First-principles data

We ran hybrid DFT (HSE06) on Ni on Lu's site in LuY3O6 [C2] (site 2a at 0 0 0) (remark: further charges may be stable) and found that its transition level above valence band (-2/-3) is 5.36 eV and its transition level below conduction band (-2/-3) is 0.23 eV. When the point defect Sb(Ge) in stannite Cu2ZnGeS4 (in the growth that favours it most) is calculated with r2SCAN with HSE06 band edges, the formation energy with Fermi level in mid gap is 1.50 eV. When the (Sn(Ga) + Sn(Ga)) complex in beta-Ga2O3 is calculated with PBE0, the binding energy (positive if they attract) (Sn_Ga(+1) + Sn_Ga(+1) → Sn_Ga–Sn_Ga(+2)) is -0.49 eV. We ran hybrid DFT (HSE06) on the point defect Nb(W) in W2SeS3 [Pm] (site 1a at 0 0 0) and found that its transition level above valence band (0/-1) is 0.10 eV and its transition level below conduction band (0/-1) is 1.44 eV. We ran r2SCAN with HSE06 band edges on the point defect Cr(Zn) in zinc blende ZnSe and found that its unpaired electrons (charge +2) is 2, its unpaired electrons (charge +1) is 3, its unpaired electrons (charge 0) is 4 and its unpaired electrons (charge -1) is 5. When CaLa2O4(001) [Pnma] (O termination above O and Ca) is calculated with DFT (r2SCAN), the outer atoms move out from slab middle (O) is -0.32 Å. We ran r2SCAN+rVV10 with HSE06 band edges on the point defect N(Te) in BaAgTeF [P4/nmm] (remark: further charges may be stable) and found that its emission width at 300 K (electron capture at charge 0) is 0.38 eV. When the point defect V(Se) in CaCdSn2Se4 [P2/m] (site 2m at 0.26 0 0.76, in the growth that favours it most) is calculated with r2SCAN+rVV10 with HSE06 band edges, the formation energy with Fermi level in mid gap is 1.17 eV. When interstitial H in Cu4Zr7S16 [R3m] (in the growth that favours it most) is calculated with r2SCAN with HSE06 band edges, the formation energy with Fermi level in mid gap is 0.47 eV. We ran hybrid DFT (HSE06) on Mg on Hf's site next to Sc on Hf's site in HfO2 [Pca21] (remark: shallow levels aren't counted) and found that its lowest stable charge is -3 e. We ran hybrid DFT (HSE06) on Cd2TeSe(11-20) [R3m] (Cd2TeSe termination above Cd2TeSe, from the bulk band edges) and found that its ionization energy is 5.70 eV. When YMnSe3(101) [Pnma] (Se termination above Y) is calculated with DFT (r2SCAN), the moment within spheres of topmost atoms (Mn) is 4.31 μB.